DFT results

* CaMnOS [Cmc21, no. 36], (100) facet, film 9.4 angstroms in thickness: r²SCAN+rVV10 (remark: not the ground state; doubtful: it includes the strain energy of another functional's geometry) surface energy 1.03 J/m2
* chalcopyrite CuInSe2 [I-42d], Co substituting for In, 1 in 10: DFT-r2SCAN lattice constant a 5.768 Å, lattice constant c 11.60 Å, mean distance from the doped site to its 4 nearest neighbours 2.413 Å, change in volume per atom -1.785 %